Computed values

Within r2SCAN, the (010) surface of Ba2Ir2BGe2 (space group C2/m) (6.4 Å film) is found to have a work function of 3.06 eV.